Task: estimate the PBEsol result for GeSiO$_4$ [I4$_1$md, #109].
Answer: hole mass (harmonic mean over directions) 1.260 m_e

Task: estimate the PBE+D3(BJ) result for Mg3ZnO4 [Cmmm] (-2.4% uniaxial strain along [010], other dimensions held) (remark: doubtful).
Answer: hole mass (harmonic mean over directions) 1.318 m_e

Q: What does r2SCAN give for Pb$_3$SnTi$_2$O$_9$ [P4mm, #99] (remark: doubtful: it relaxed to a cell whose proportions differ from the given one's by over 8%)?
A: The hole mass (harmonic mean over directions) is 0.629 m_e.

Task: estimate the PBEsol result for HfSiO4 [Cmmm].
Answer: hole mass (harmonic mean over directions) 1.690 m_e

Q: What does LAK give for Zn$_5$S$_3$SeTe [Imm2, #44] (remark: doubtful)?
A: The hole mass (harmonic mean over directions) is 0.511 m_e.

Task: estimate the PBEsol result for SnGeSi$_2$O$_8$ [P321, #150] (P321 order with 100% unlike pairs) (remark: doubtful).
Answer: hole mass (harmonic mean over directions) 3.935 m_e

Q: What does PBEsol give for YAgZnP2 [P3m1] (remark: doubtful: the gap is so narrow that the bands may be inverted)?
A: The hole mass (harmonic mean over directions) is 0.160 m_e.

Q: What does RPBE give for Ca$_3$AsSb [Pmm2, #25] (-1% biaxial strain in the (001) plane) (remark: doubtful)?
A: The hole mass (harmonic mean over directions) is 0.688 m_e.